We ran r2SCAN meta-GGA on Cr8Ru (I4/mmm) (-3% biaxial strain in the (001) plane) and found that its out-of-plane strain normal to (001) is 2.087 %.